Simulation summary

Crystal  Symmetry  Theory  Result
PtAg8  I4/mmm  DFT-r2SCAN  C11 171 GPa; C12 75.5 GPa; C13 104 GPa; C33 143 GPa; C44 54.9 GPa; C66 20.9 GPa
BaAg2SiSe4  I222  r2SCAN+rVV10  electron effective mass along the a axis 0.16 mₑ; me*[010] 0.24 mₑ; electron effective mass along the c axis 0.38 mₑ
VN3S2Br2  P-1  r2SCAN+rVV10  shear modulus μ 7.8 GPa; modulus of elasticity 20.3 GPa; Poisson's ratio 0.30; volumetric mass density 3.23 g/cm^3; bulk modulus B 16.1 GPa; Ranganathan–Ostoja-Starzewski anisotropy index 4.0
YCu3V4O12  C2/m  r2SCAN+U  net magnetization 0.10 Bohr magnetons per atom
RbMn(SO4)2  C2/m  r2SCAN+U  modulus of the manganese nuclear quadrupole coupling e²Qq/h 44.9 MHz; max. NQR freq. (Mn) 13.4 MHz; S-site Vzz -3.32 ×10²¹ V/m²; S quadrupolar asymmetry parameter ηQ 0.53; modulus of the sulfur nuclear quadrupole coupling e²Qq/h 5.56 MHz; max. NQR freq. (S) 2.91 MHz
Ta3C2  R-3m  DFT-r2SCAN  Im ε_inter at ħω = 3 eV 15; Im ε_inter at ħω = 5 eV 11
RaAc2Mn2O7  I4/mmm  r2SCAN+U  shortest Mn–O distance 2.01 Å; shortest Ac–O distance 2.52 Å; shortest Ra–O distance 2.83 Å
Sr2AuGa  P21/m  DFT-r2SCAN  Im ε_inter at ħω = 3 eV 5.6; Im ε_inter at ħω = 5 eV 5.0
Y3Pd2Ge4  C2/m  DFT-r2SCAN  bulk resistivity times mean free path along the axis where the product is largest 27.3 ×10⁻¹⁶ Ω m²
Cu2MgSe2  P21  r2SCAN shifted to the HSE06 gap  calculated E_onset − Eg 0.16 eV; direct absorption edge (α = 10 μm⁻¹) 3.26 eV; direct contribution to the absorption coefficient at 589 nm 2.0 per μm; theoretical maximum power conversion efficiency of a 0.5 μm thick solar cell from direct absorption 23.0 %
W2P3  C2/m  DFT-r2SCAN  W 5d projected DOS at the Fermi level (states/eV per W atom) 0.50; P 3p projected DOS at the Fermi level (states/eV per P atom) 0.13
Mn3Co2  R-3m  DFT-r2SCAN  net magnetization 0.00 Bohr magnetons per atom
AgPb2IrO6  R3  DFT-HSE06  calculated energy gap 0.38 eV
Ba4MgAg  P4/mmm  DFT-r2SCAN  g(EF) 0.86 per eV per atom
beta-copper(I) thiocyanate  P63mc  DFT-r2SCAN  C11 57.5 GPa; C12 33.5 GPa; C13 35.6 GPa; C33 223 GPa; C44 8.2 GPa
LiNbOsGe  F-43m  DFT-r2SCAN  Nb 4d PDOS per atom integrated over occupied states 4.3; centroid of the occupied Nb 4d PDOS (E_VBM = 0) -2.53 eV; Os 5d PDOS per atom integrated over occupied states 7.1; centroid of the occupied Os 5d PDOS (E_VBM = 0) -2.76 eV; Ge 4s PDOS per atom integrated over occupied states 1.3; centroid of the occupied Ge 4s PDOS (E_VBM = 0) -9.65 eV
cesium trivanadate (CsV3O8)  P21/m  DFT-r2SCAN  shortest V–O distance 1.59 Å; shortest Cs–O distance 3.03 Å
Cu13P2  P-1  DFT-r2SCAN  shortest Cu–P distance 2.24 Å; first-neighbor distance r(Cu–Cu) 2.41 Å
PdCu3Au4  P4/mmm  DFT-r2SCAN  Pd 4d projected DOS at the Fermi level (states/eV per Pd atom) 0.36; Cu 3d projected DOS at the Fermi level (states/eV per Cu atom) 0.10; Au 5d projected DOS at the Fermi level (states/eV per Au atom) 0.092
BaMgAlSi2  I-4m2  DFT-r2SCAN  ⟨V_Bader⟩(Ba) 26.1 Å³; ⟨V_Bader⟩(Mg) 6.6 Å³; ⟨V_Bader⟩(Al) 13.6 Å³; ⟨V_Bader⟩(Si) 33.3 Å³
KPuTiO6  P-31c  DFT-r2SCAN  electron effective mass mn* (density of states) 23 mₑ; effective density of states at the conduction band edge at 300 K 2.8e+21 cm^-3; energy difference from the first conduction band to the next with the same spin 0.00 eV; effective mass of a hole (m*h) 10 mₑ; hole DOS effective mass 6.6 mₑ; effective density of states in the valence band at 300 K 4.3e+20 cm^-3
La2GaGe2  C2/m  DFT-r2SCAN  C46 6.0 GPa
LaPuPd2As2O2  P4mm  DFT-r2SCAN  absolute value of the spin moment μS at the Pu site (SOC included) 4.12 μB
Zr2VSe4  C2/m  DFT-r2SCAN  shear modulus μ 45.7 GPa; modulus of elasticity 113 GPa; Poisson's ratio 0.23; volumetric mass density 6.00 g/cm^3; bulk modulus B 70.5 GPa; Ranganathan–Ostoja-Starzewski anisotropy index 0.52
C8H9N3O  P-1  r2SCAN+rVV10  enthalpy of formation -0.09 eV/atom
Rb2KV2F7  I4/mmm  r2SCAN+U  electron band mass 0.57 mₑ
Hf3Zn11  Immm  DFT-r2SCAN  average interband ε₂ between 800 and 2500 nm 40
K3Np2PuS6  C2/m  r2SCAN+rVV10  enthalpy of formation -1.96 eV/atom
Zr3Co  Pnma  DFT-r2SCAN  Zr 4d PDOS per atom integrated over occupied states 3.1; Zr 4d-band center vs. EF (occupied states) -1.73 eV; Co 3d PDOS per atom integrated over occupied states 7.9; Co 3d-band center vs. EF (occupied states) -2.14 eV
WSb3(PO4)6  R3  r2SCAN+U  rate of change of the band gap with pressure -35.9 meV/GPa; calculated derivative of the band gap with respect to ln V 1.99 eV; calculated hydrostatic deformation potential of the lowest direct gap (dE/d ln V) 7.09 eV; bulk modulus B 55.4 GPa
Rb3OsBr2F6  P-3m1  DFT-r2SCAN  absolute value of the spin moment μS at the Os site (SOC included) 1.37 μB
AgAl11O17  Ama2  DFT-r2SCAN  ΔE_hull 43 meV per atom; cohesion energy 6.24 eV/atom; volumetric mass density 3.67 g/cm^3